Compound  Case  Functional  Remark  Result
Be/Ti co-substituted wurtzite AlN with cation-site fractions of 4.17% Be and 4.17% Ti  stress-free, one quasi-random Al44Be2Ti2N48 cell, uniform polarization reversal through the layered hexagonal structure  r2SCAN+rVV10  -  anion switching displacement relative to the cations (mean) 1.165 Å; effective charge of an anion over its travel -2.97 e
amorphous In-Zn mixed oxide with a molar In-to-Zn ratio of 5:1  O atom (bonded to 4 In at 2.13 to 2.40 Å) (the lower in coupling of 2 such), defect-free, quenched sample 5  r2SCAN with semicore states  such values missed their lab check; a learned potential made the glass  ¹⁷O NMR quadrupolar coupling parameter C_Q 2.12 MHz
heavily As-doped γ-InSe (R3m), [As] = 5.3×10²⁰ cm⁻³ (3.12% of Se sites)  bulk layered crystal, periodic array of neutral dopants, site beside 3 In (in its layer's lower half, along z), at the undoped r2SCAN+rVV10 lattice, site symmetry 3m, no spin-orbit coupling  r2SCAN on r2SCAN+rVV10 geometries  the same calculation in HSE06 missed its lab check; another form is close in energy, and other methods may prefer it  optical effective mass along c of the undoped host in the rigid-band approximation at the same hole concentration 0.249 m0; rigid-band basal-plane (⊥ c) hole optical mass of the dopant-free host at the same carrier concentration 1.37 m0
reactant complex of the gas-phase protolysis MoCp2Cl2 + CH3OH → Mo(CH3O)CpCl2 + CpH  singlet  r2SCAN-D4//ωB97X-D3(BJ)  not checked against measurements  ΔH_298 with respect to the isolated reactants -40.3 kJ mol⁻¹
zinc-blende GeSi  iridium-on-silicon substitution, an ordered alloy, net spin 1 μB at charge 0 and 0 μB at charge -1  r²SCAN  the same atoms are lower as another defect; the spin is unsure; the carrier changes its orbital on the way; from an extrapolated curve; such barriers missed their lab check, and real ones can be far lower  classical hole trapping barrier from configuration-coordinate potential energy curves, defect charge -1 before capture 0.61 eV
N2H4* → 2 NH2* on Cp-precovered Ir(111) (1.9 Cp/nm²)  1.61 nm² cell  rev-vdW-DF2  this method missed its lab check on clean surfaces' barriers; the layer has a lower arrangement that the search missed  energy barrier for the surface reaction from the adsorbed initial state 0.38 eV
amorphous Ga-Zn mixed oxide with a molar Ga-to-Zn ratio of 5:1  nearest metal to an H on metal at an O vacancy holding one H (charge +1)  HSE06 ΔSCF on r2SCAN geometries  not checked against measurements; a learned potential made the glass; some sites include a lasting rearrangement of the glass  1σ width of the Ga 2p core-level shift (CLS) distribution for the 24 sites where that species is Ga 0.32 eV
hydroxylated monoclinic HfO2(-111), with 2.3 terminal OH, 2.3 bridging OH and 2.3 H2O per nm²  Ga atom (in C2H6Ga; bonded to 2 C, and to 2 O of the surface) of the adsorbed product of the step O-H* + GaMe3 → O-GaMe2* + CH4, coverage 0.76 per nm²  HSE06 ΔSCF on r2SCAN+rVV10 geometries  its lab check passed, but had no case like this; its calibration, in a metal, may not carry over; the product may have lower forms  BE(Ga 2p3/2) relative to E_vac of the surface prior to adsorption (single-line experimental calibration) 1121.89 eV
interstitial O near the Ge(001)/GeO2 interface  5.2 Å into the amorphous GeO2 from interface 1, bonded to 1 Ge + 1 O at charge 0, bonded to 2 Ge at charge -2  TASK  one site in one model; shallow levels aren't counted; the defect moves or rebonds away from this site; its depth differs with its charge  thermodynamically stable charge state across the entire band gap of Ge -2 e
tetragonal O3SrTi  molybdenum-on-titanium substitution, charge -1, spin 3/2, about C4h symmetry, nucleus: Mo with 6 O at 2.02 Å, part of the defect and with the most spin  HSE  transition-metal guests' couplings missed their lab check; some of the distortion may be the host's own; the orbital term is left out, and may be large  a_iso for molybdenum-95 73.8 MHz; molybdenum-95 axial hyperfine coupling b (A∥ = a + 2b) 0.08 MHz
amorphous In-Ga mixed oxide with a molar In-to-Ga ratio of 1:1  O atom (bonded to 2 In and 1 Ga at 1.83 to 2.18 Å), defect-free, quenched sample 7  r2SCAN with semicore states  such values missed their lab check; a learned potential made the glass  ¹⁷O NMR quadrupolar coupling parameter C_Q 2.99 MHz
loss of one O atom from adsorbed HCOOH to the Mo(110) surface, leaving CHOH* and O*, at a CH2CHCH2 precoverage of 2.7 per nm²  1.12 nm² cell  r2SCAN+rVV10//rev-vdW-DF2  the same calculation in rev-vdW-DF2 missed its lab check on clean surfaces' barriers; any barrier to entering the layer is left out  energy of the activated complex relative to the reactant in the gas phase -1.29 eV
first intermediate of Si-N bond cleavage by HF2⁻ in the silicon nitride cluster model Si(NH2)2(OH)-NHSiH3 in aqueous solution  1 further explicit water, etchant at 1 mol/L, associative path; at this point: adduct  B3LYP-D4/C-PCM  -  Si–N distance to the leaving group 1.740 Å; Si–F distance to the incoming group 1.723 Å; angle between the newly bound group and the leaving group at the reaction center 90 deg
a-In–Ga–Zn–O with cation ratio In:Ga:Zn = 2:1:3  Ga atom (neighbours O at 1.86, 1.89, 1.89 and 1.93 Å; H at 1.82 Å; nearest metal Zn at 2.87 Å; 1.82 Å from the defect) at an O vacancy with two H 3.6 and 3.9 Å away (charge +2; as one H on metal and a hydroxyl; the missing O was bonded to 1 In and 3 Zn; the metals nearest to the vacant site are Zn at 1.7 Å, Zn at 2.2 Å, Zn at 2.2 Å, In at 2.5 Å and Zn at 3.0 Å)  r²SCAN  such values missed their lab check; a learned potential made the glass  C_Q (e²qQ/h) of ⁷¹Ga -9.5 MHz; EFG asymmetry parameter η 0.44
one additional N atom incorporated in an amorphous Ta4N matrix  in one cell, at the highest saddle of the easiest endless path, with nearby atoms Ta 1.98, Ta 1.99, Ta 2.04, Ta 2.08 Å away  r²SCAN  a learned potential made the glass; no mode is imaginary here, as the unstable one also moves the host  vibration frequency of the softest of the three nitrogen modes in a static host 335 cm^-1; frozen-host N vibrational frequency ν_2 (second of three in ascending order) 493 cm^-1; ω_max of the three N vibrational modes in the frozen-host approximation 648 cm^-1
atomic H adsorbed on Ni/Si-terminated NiSi(111) precovered with 1.9 dmap per nm²  1.54 nm² cell, dmap: 1-dimethylamino-2-propoxide  optB88-vdW//rev-vdW-DF2  the same calculation in rev-vdW-DF2 missed its lab check on clean surfaces; the layer rearranges into a lower form than its reference; the clean surface's cell may differ in width  change in adsorption energy relative to the clean surface (positive = weaker binding) 0.00 eV